{"formula": "Cd_BV_N in an unsupported honeycomb BN monolayer (h-BN)", "xc": "rev-vdW-DF2", "remark": "depends on the cell's size; not checked against measurements", "formation energy when neutral (from hcp Cd, α-B and N2 gas) [eV]": 9.06}
{"formula": "Ni on Mo's site beside a vacancy of S in free-standing monolayer 2H-MoS2", "xc": "r2SCAN+rVV10", "remark": "not checked against measurements", "formation energy when neutral (from fcc Ni, bcc Mo and α-S) [eV]": 5.56}
{"formula": "Ru on Te's site in free-standing monolayer 2H-MoTe2", "xc": "r2SCAN+rVV10", "remark": "not checked against measurements", "E_f^0 (hcp Ru and solid Te references) [eV]": 3.69}
{"formula": "adsorbed F atom on an isolated WSe2 monolayer (2H polytype) with both in-plane lattice constants expanded by 2%", "xc": "r2SCAN+rVV10", "remark": "not checked against measurements", "uncharged-defect formation energy (μ from F2 gas) [eV]": -0.69}